Relaxed structures from a DFT study of interstitial Mg at the perfect basal screw dislocation in AlN (P63mc)

They can include metastable forms and reference structures, such as a clean host or a free molecule. Learned potentials proposed many of the starting structures, and made any amorphous part.

The defect in the perfect supercell (Al288MgN288, charge -1, net moment 1 μB), relaxed in r2SCAN:
577
Lattice="16.144 -14.9349 0 16.144 14.9349 0 0 0 12.4276" pbc="T T T"
N 19.74 -10.551 0.002
Al 17.935 -9.991 0.009
N 17.939 -8.075 0.002
N 23.33 -8.065 0.001
Al 14.345 -7.488 0.001
Al 19.732 -7.488 0
N 14.343 -5.584 -0.001
N 19.734 -5.585 0
N 25.125 -5.583 0.003
Al 17.939 -5.004 0.001
Al 23.331 -4.998 0.001
N 17.939 -3.103 -0.001
N 23.332 -3.099 0.001
N 28.727 -3.094 0.004
Al 19.735 -2.52 0
Al 25.13 -2.511 0.004
Al 3.511 -2.404 0.017
N 25.117 -0.612 0
N 30.506 -0.581 0.025
Al 1.784 -0.142 0.021
Al 7.165 -0.011 0
Al 23.325 -0.033 -0.001
Al 28.701 -0.006 0.003
N 7.177 1.892 0.001
Al 14.344 2.44 0
Al 8.97 2.471 -0.001
N 14.341 4.33 0.002
N 8.977 4.373 -0.001
Al 12.553 4.942 -0.001
Al 7.186 4.971 -0.001
N 12.55 6.839 0.001
Al 8.98 7.452 0.001
Al 14.389 12.432 0.007
N 17.801 12.85 0.247
Mg 17.368 11.132 0.972
Al 20.638 -9.96 1.547
N 9.853 -8.07 1.549
Al 9.852 -4.993 1.549
N 4.456 -3.11 1.527
N 9.853 -3.095 1.549
Al 6.25 -2.503 1.542
N 17.039 -0.622 1.55
N 20.631 1.864 1.55
Al 17.041 2.447 1.549
N 17.043 4.349 1.544
Al 15.24 4.924 1.549
N 15.237 6.817 1.548
Al 20.61 9.912 1.516
N 15.31 11.774 1.519
N 15.163 -12.901 1.557
Al 17.04 -12.529 1.554
N 17.037 -10.569 1.558
N 11.65 -10.545 1.552
Al 15.249 -9.981 1.557
N 15.243 -8.068 1.555
N 20.639 -8.059 1.551
Al 11.645 -7.474 1.551
Al 17.04 -7.492 1.554
Al 22.431 -7.481 1.554
N 6.278 -5.593 1.552
N 11.647 -5.577 1.551
N 17.039 -5.586 1.553
N 22.432 -5.581 1.554
Al 15.244 -5.003 1.552
Al 20.634 -5.004 1.553
Al 26.028 -4.993 1.555
N 15.244 -3.102 1.551
N 20.635 -3.103 1.552
N 26.033 -3.094 1.557
Al 11.648 -2.513 1.551
Al 17.04 -2.521 1.552
Al 22.431 -2.516 1.554
Al 27.836 -2.498 1.563
N 6.283 -0.6 1.563
N 11.653 -0.614 1.552
N 22.425 -0.617 1.553
N 27.799 -0.595 1.556
Al 4.497 0.036 1.559
Al 9.859 -0.021 1.551
Al 15.245 -0.036 1.552
Al 20.631 -0.035 1.551
Al 26.009 -0.016 1.553
Al 31.282 0.175 1.589
N 4.497 1.933 1.576
N 9.865 1.879 1.553
N 15.247 1.862 1.552
N 26.002 1.885 1.553
Al 22.43 2.446 1.551
Al 6.286 2.492 1.555
Al 11.657 2.459 1.552
Al 27.793 2.489 1.554
N 22.436 4.339 1.55
N 6.293 4.391 1.553
N 11.66 4.357 1.553
Al 20.642 4.897 1.566
Al 9.871 4.96 1.553
Al 26 4.966 1.551
N 20.653 6.774 1.579
N 9.873 6.86 1.554
Al 11.668 7.447 1.555
Al 17.035 7.383 1.56
Al 22.42 7.441 1.55
N 17.017 9.247 1.593
N 11.677 9.349 1.556
Al 15.194 9.848 1.571
N 0.814 -0.09 1.698
Al 16.808 13.043 1.964
N 17.936 11.778 3.037
Al 14.315 -12.397 3.134
N 14.331 -10.509 3.127
N 19.753 -10.505 3.114
Al 12.539 -9.951 3.11
Al 17.934 -9.979 3.104
N 12.542 -8.054 3.105
N 17.939 -8.067 3.108
N 23.329 -8.065 3.109
Al 8.96 -7.482 3.104
Al 14.343 -7.483 3.104
Al 19.734 -7.488 3.106
N 8.96 -5.583 3.104
N 14.342 -5.581 3.104
N 19.735 -5.585 3.107
N 25.126 -5.583 3.107
Al 7.163 -4.994 3.099
Al 12.548 -4.997 3.104
Al 17.939 -5.004 3.105
Al 23.332 -4.996 3.106
N 7.159 -3.094 3.098
N 12.548 -3.098 3.104
N 17.94 -3.103 3.104
N 23.332 -3.098 3.106
N 28.751 -3.079 3.108
Al 3.564 -2.501 3.078
Al 8.953 -2.506 3.101
Al 14.344 -2.518 3.104
Al 19.735 -2.52 3.105
Al 25.13 -2.508 3.107
N 3.564 -0.579 3.106
N 8.967 -0.607 3.107
N 14.346 -0.619 3.104
N 19.733 -0.62 3.104
N 25.116 -0.609 3.108
N 30.439 -0.532 3.124
Al 7.175 -0.011 3.107
Al 12.551 -0.029 3.104
Al 17.937 -0.039 3.104
Al 23.323 -0.03 3.108
Al 28.664 0.013 3.123
N 7.181 1.892 3.109
N 12.555 1.869 3.105
N 17.936 1.859 3.102
N 23.32 1.868 3.108
N 28.671 1.917 3.118
Al 19.732 2.438 3.109
Al 3.621 2.545 3.124
Al 8.972 2.473 3.107
Al 14.348 2.45 3.106
Al 25.11 2.47 3.108
N 14.349 4.347 3.107
N 19.732 4.329 3.112
N 8.976 4.374 3.107
N 25.11 4.37 3.107
Al 12.556 4.945 3.106
Al 17.942 4.923 3.107
Al 7.184 4.97 3.108
Al 23.317 4.952 3.104
N 12.555 6.841 3.108
N 17.946 6.815 3.108
N 23.317 6.851 3.104
Al 14.349 7.417 3.112
Al 19.742 7.406 3.101
Al 8.979 7.453 3.107
N 14.335 9.312 3.132
N 19.743 9.303 3.096
Al 12.566 9.956 3.116
Al 14.451 12.476 3.12
N 17.978 -12.898 3.178
Al 1.822 0.179 3.217
Al 17.949 9.852 3.158
N 4.467 -3.091 4.642
Al 20.624 9.939 4.646
Al 16.988 12.476 4.59
N 15.243 -13.006 4.666
Al 17.035 -12.393 4.7
N 11.647 -10.546 4.666
N 17.03 -10.505 4.682
Al 15.237 -9.94 4.673
Al 20.641 -9.945 4.668
N 9.857 -8.069 4.658
N 20.639 -8.051 4.666
N 15.24 -8.046 4.666
Al 11.649 -7.476 4.66
Al 17.042 -7.482 4.66
Al 22.433 -7.476 4.661
N 6.273 -5.59 4.654
N 11.649 -5.578 4.659
N 17.04 -5.581 4.659
N 22.432 -5.579 4.66
Al 9.854 -4.993 4.656
Al 15.243 -5.002 4.657
Al 20.635 -5.001 4.658
Al 26.021 -4.993 4.662
N 9.854 -3.095 4.656
N 15.244 -3.102 4.657
N 20.636 -3.102 4.658
N 26.027 -3.095 4.66
Al 6.261 -2.502 4.651
Al 11.649 -2.511 4.657
Al 17.039 -2.521 4.657
Al 22.432 -2.516 4.66
Al 27.83 -2.501 4.658
N 6.275 -0.6 4.658
N 11.655 -0.612 4.658
N 17.039 -0.623 4.656
N 22.426 -0.618 4.66
N 27.791 -0.6 4.674
N 0.914 -0.532 4.707
Al 4.484 -0.002 4.66
Al 9.862 -0.02 4.658
Al 15.244 -0.036 4.657
Al 20.632 -0.038 4.659
Al 26.005 -0.017 4.667
Al 31.394 0.022 4.66
N 4.497 1.904 4.67
N 9.867 1.88 4.659
N 15.246 1.862 4.658
N 20.631 1.859 4.659
N 26 1.884 4.665
Al 17.04 2.445 4.657
Al 6.287 2.483 4.664
Al 11.66 2.462 4.659
Al 22.422 2.457 4.659
Al 27.788 2.489 4.671
N 17.039 4.341 4.655
N 6.288 4.385 4.663
N 11.662 4.36 4.66
N 22.422 4.356 4.657
Al 15.247 4.935 4.659
Al 20.628 4.939 4.66
Al 9.872 4.961 4.66
Al 26 4.967 4.661
N 15.247 6.831 4.663
N 20.63 6.836 4.661
N 9.873 6.861 4.661
Al 11.668 7.449 4.66
Al 17.04 7.417 4.661
Al 22.417 7.444 4.655
N 17.031 9.312 4.68
N 11.666 9.35 4.663
Al 15.24 9.923 4.68
N 15.221 11.801 4.713
N 17.944 -13.008 6.235
Al 14.344 -12.443 6.223
N 14.34 -10.541 6.222
N 19.737 -10.536 6.215
Al 12.548 -9.961 6.217
Al 17.942 -9.944 6.225
N 12.549 -8.061 6.213
N 23.328 -8.067 6.215
N 17.944 -8.048 6.22
Al 8.96 -7.482 6.21
Al 14.343 -7.471 6.216
Al 19.738 -7.472 6.217
N 8.959 -5.582 6.21
N 14.343 -5.574 6.214
N 19.736 -5.575 6.215
N 25.122 -5.583 6.215
Al 7.163 -4.993 6.207
Al 12.548 -4.994 6.211
Al 17.938 -5.001 6.213
Al 23.329 -4.996 6.214
N 7.16 -3.093 6.207
N 12.548 -3.096 6.21
N 17.939 -3.102 6.212
N 23.33 -3.099 6.213
N 28.7 -3.094 6.225
Al 3.565 -2.492 6.2
Al 8.954 -2.505 6.209
Al 14.344 -2.518 6.21
Al 19.736 -2.523 6.212
Al 25.127 -2.509 6.214
N 3.593 -0.587 6.216
N 8.965 -0.606 6.21
N 14.346 -0.621 6.209
N 19.733 -0.626 6.21
N 25.111 -0.611 6.218
N 30.496 -0.593 6.217
Al 1.802 0.02 6.245
Al 7.171 -0.012 6.211
Al 12.553 -0.028 6.21
Al 17.939 -0.042 6.209
Al 23.32 -0.028 6.214
Al 28.703 -0.009 6.217
N 7.182 1.889 6.214
N 12.556 1.87 6.211
N 17.94 1.853 6.206
N 23.317 1.871 6.212
N 28.695 1.895 6.216
Al 19.732 2.447 6.21
Al 3.593 2.497 6.219
Al 8.973 2.473 6.213
Al 14.349 2.453 6.21
Al 25.107 2.471 6.216
N 19.731 4.344 6.208
N 8.975 4.373 6.213
N 14.349 4.351 6.211
N 25.107 4.371 6.213
Al 17.938 4.935 6.207
Al 7.184 4.968 6.215
Al 12.558 4.95 6.212
Al 23.314 4.956 6.21
N 12.558 6.848 6.214
N 17.94 6.831 6.205
N 23.316 6.855 6.207
Al 14.354 7.433 6.219
Al 19.727 7.443 6.205
Al 8.978 7.452 6.214
N 14.346 9.325 6.229
N 19.726 9.347 6.201
Al 12.564 9.94 6.22
Al 17.931 9.961 6.203
N 17.916 11.861 6.181
Al 14.351 12.434 6.235
N 17.034 4.324 7.747
N 20.631 6.843 7.749
N 17.047 9.347 7.738
N 15.244 -13.031 7.773
Al 17.039 -12.428 7.777
N 11.651 -10.555 7.768
N 17.035 -10.529 7.77
Al 15.241 -9.954 7.77
Al 20.636 -9.957 7.769
N 9.86 -8.071 7.762
N 15.242 -8.055 7.767
N 20.637 -8.059 7.768
Al 11.651 -7.478 7.766
Al 17.04 -7.477 7.772
Al 22.431 -7.48 7.768
N 6.269 -5.587 7.758
N 11.651 -5.58 7.764
N 17.038 -5.578 7.769
N 22.431 -5.581 7.768
Al 9.857 -4.993 7.761
Al 15.243 -4.997 7.768
Al 20.635 -4.999 7.769
Al 26.019 -4.995 7.769
N 4.464 -3.091 7.763
N 9.854 -3.094 7.763
N 15.243 -3.099 7.766
N 20.635 -3.101 7.767
N 26.017 -3.096 7.771
Al 6.259 -2.5 7.763
Al 11.649 -2.51 7.764
Al 17.04 -2.521 7.766
Al 22.432 -2.517 7.767
Al 27.813 -2.503 7.776
N 0.898 -0.585 7.765
N 6.279 -0.599 7.763
N 11.656 -0.613 7.763
N 17.04 -0.623 7.764
N 22.426 -0.62 7.767
N 27.802 -0.602 7.77
Al 4.486 0 7.768
Al 9.863 -0.02 7.763
Al 15.243 -0.041 7.762
Al 20.633 -0.041 7.762
Al 26.012 -0.018 7.768
Al 31.394 -0.003 7.776
N 4.493 1.903 7.765
N 9.868 1.88 7.764
N 15.244 1.853 7.76
N 20.633 1.853 7.757
N 26.006 1.882 7.766
Al 17.037 2.435 7.755
Al 6.284 2.482 7.767
Al 11.66 2.462 7.764
Al 22.421 2.457 7.764
Al 27.798 2.479 7.769
N 6.286 4.384 7.767
N 11.661 4.361 7.764
N 22.422 4.357 7.762
Al 15.25 4.938 7.763
Al 20.629 4.943 7.756
Al 9.872 4.96 7.766
Al 26.003 4.964 7.765
N 15.255 6.838 7.769
N 9.871 6.86 7.767
Al 11.665 7.448 7.766
Al 17.05 7.441 7.755
Al 22.417 7.447 7.759
N 11.663 9.347 7.771
Al 15.252 9.937 7.772
Al 20.616 9.941 7.761
N 15.25 11.841 7.783
Al 17.042 12.449 7.768
N 17.948 -13.002 9.308
Al 14.343 -12.439 9.321
N 14.34 -10.54 9.317
N 19.737 -10.533 9.317
Al 12.548 -9.963 9.32
Al 17.937 -9.965 9.329
N 12.548 -8.062 9.319
N 17.94 -8.061 9.323
N 23.328 -8.067 9.32
Al 8.962 -7.482 9.314
Al 14.344 -7.477 9.322
Al 19.736 -7.484 9.324
N 8.965 -5.583 9.312
N 14.342 -5.578 9.32
N 19.735 -5.583 9.322
N 25.122 -5.585 9.323
Al 7.171 -4.989 9.307
Al 12.547 -4.995 9.318
Al 17.939 -5.001 9.323
Al 23.329 -4.998 9.323
N 7.158 -3.09 9.317
N 12.548 -3.096 9.317
N 17.94 -3.102 9.32
N 23.329 -3.1 9.322
N 28.713 -3.095 9.329
Al 3.571 -2.486 9.33
Al 8.953 -2.504 9.317
Al 14.344 -2.517 9.319
Al 19.736 -2.52 9.321
Al 25.124 -2.51 9.325
N 3.59 -0.58 9.318
N 8.971 -0.606 9.314
N 14.345 -0.619 9.319
N 19.733 -0.621 9.319
N 25.118 -0.611 9.323
N 30.481 -0.596 9.326
Al 1.792 0.035 9.306
Al 7.18 -0.009 9.314
Al 12.55 -0.032 9.318
Al 17.937 -0.041 9.317
Al 23.324 -0.031 9.318
Al 28.699 -0.01 9.322
N 7.184 1.893 9.316
N 12.551 1.865 9.318
N 17.936 1.856 9.314
N 23.32 1.866 9.314
N 28.692 1.894 9.32
Al 14.345 2.441 9.31
Al 19.736 2.427 9.309
Al 3.593 2.503 9.316
Al 8.974 2.474 9.318
Al 25.11 2.468 9.318
N 14.343 4.332 9.304
N 19.741 4.313 9.299
N 8.976 4.374 9.319
N 25.11 4.368 9.316
Al 12.558 4.948 9.315
Al 17.952 4.891 9.286
Al 7.183 4.969 9.32
Al 23.318 4.952 9.314
N 12.556 6.847 9.317
N 17.964 6.765 9.264
N 23.32 6.852 9.308
Al 14.351 7.438 9.317
Al 19.733 7.418 9.305
Al 8.978 7.451 9.321
N 14.347 9.338 9.321
N 19.727 9.328 9.316
Al 12.567 9.94 9.323
Al 17.928 9.949 9.299
N 17.925 11.857 9.344
Al 14.373 12.434 9.341
N 16.974 9.101 10.676
N 0.851 -0.491 10.787
Al 20.643 4.896 10.842
N 20.655 6.771 10.82
Al 17.001 7.268 10.782
N 15.221 -13.002 10.88
Al 17.047 -12.47 10.887
N 11.649 -10.552 10.872
N 17.035 -10.549 10.873
Al 15.247 -9.958 10.869
Al 20.633 -9.971 10.879
N 9.856 -8.071 10.869
N 15.244 -8.057 10.87
N 20.636 -8.066 10.875
Al 11.648 -7.476 10.871
Al 17.042 -7.486 10.879
Al 22.429 -7.484 10.875
N 6.291 -5.587 10.85
N 11.649 -5.578 10.87
N 17.04 -5.583 10.875
N 22.43 -5.583 10.876
Al 9.853 -4.993 10.869
Al 15.244 -5.002 10.875
Al 20.634 -5.002 10.876
Al 26.022 -4.996 10.876
N 4.453 -3.078 10.894
N 9.853 -3.095 10.87
N 15.244 -3.102 10.873
N 20.635 -3.102 10.874
N 26.024 -3.097 10.878
Al 6.253 -2.49 10.875
Al 11.648 -2.513 10.872
Al 17.04 -2.521 10.873
Al 22.431 -2.517 10.875
Al 27.822 -2.504 10.882
N 6.295 -0.592 10.86
N 11.653 -0.615 10.872
N 17.039 -0.621 10.872
N 22.426 -0.619 10.873
N 27.806 -0.603 10.879
Al 4.508 0.034 10.861
Al 9.859 -0.021 10.872
Al 15.244 -0.036 10.871
Al 20.632 -0.038 10.873
Al 26.014 -0.019 10.876
Al 31.381 0.034 10.87
N 4.503 1.931 10.855
N 9.865 1.879 10.873
N 15.245 1.863 10.87
N 20.633 1.859 10.871
N 26.004 1.881 10.871
Al 17.041 2.443 10.867
Al 22.431 2.445 10.87
Al 6.288 2.491 10.871
Al 11.658 2.459 10.871
Al 27.794 2.481 10.871
N 17.041 4.346 10.861
N 22.437 4.337 10.867
N 6.292 4.39 10.874
N 11.662 4.358 10.87
Al 15.224 4.893 10.865
Al 9.872 4.959 10.873
Al 26.001 4.964 10.87
N 15.206 6.769 10.864
N 9.872 6.859 10.874
Al 11.666 7.444 10.873
Al 22.418 7.445 10.858
N 11.667 9.344 10.876
Al 15.286 9.911 10.87
Al 20.639 9.948 10.865
N 15.281 11.825 10.887
Al 17.066 12.52 10.95
Al 18.123 9.454 12.08
N 17.95 -13.042 12.413
Al 14.316 -12.392 12.412
N 14.329 -10.507 12.417
Al 12.54 -9.948 12.424
N 12.542 -8.053 12.425
Al 8.956 -7.483 12.422
N 8.959 -5.585 12.422
Al 7.161 -4.997 12.419
Al 12.548 -4.998 12.425
N 7.161 -3.094 12.422
N 12.549 -3.098 12.425
Al 8.952 -2.505 12.424
Al 14.344 -2.517 12.426
N 8.963 -0.605 12.426
N 14.346 -0.617 12.425
N 19.733 -0.621 12.426
N 3.696 -0.487 12.418
Al 12.549 -0.032 12.425
Al 17.938 -0.038 12.425
N 12.55 1.864 12.425
N 17.939 1.863 12.422
N 23.323 1.863 12.425
N 28.682 1.899 12.425
Al 19.734 2.444 12.422
Al 3.58 2.463 12.425
Al 25.111 2.469 12.426
N 19.738 4.348 12.418
N 25.11 4.369 12.425
Al 17.941 4.924 12.416
Al 23.316 4.948 12.421
N 17.951 6.844 12.397
N 23.309 6.85 12.418
Al 19.82 7.276 12.413
Al 14.347 7.404 12.414
N 19.919 9.112 12.384
N 14.353 9.3 12.413
Al 12.573 9.937 12.423
